Simulation summary

Calculations on the recoil ejection of SiCl from the surface of H-terminated Si(100)-(2×1) (initially one H per dimer atom) with 3.4 H atoms per nm² replaced by Cl (kick along the outward normal to the group SiCl as a whole, which has 3 Si-Si bonds to the surface and whose Si lies 1.96 Å below the highest atom, 1.18 nm² cell at 0 K) with PBEsol on r2SCAN geometries (remark: the same calculation in r2SCAN missed its lab check on differences between elements' cohesive energies) yield a frozen-fragment dissociation energy for loss of neutral SiCl of 6.25 eV.